ωB97X-D3(BJ) predicts that gaseous BH3(NCMe)⁺ (doublet, cation of: (acetonitrile)trihydridoboron) has a maximum Hirshfeld spin population on a single terminal H atom bonded to the central B of 0.19 and a Hirshfeld spin population on the acetonitrile ligand of 0.13.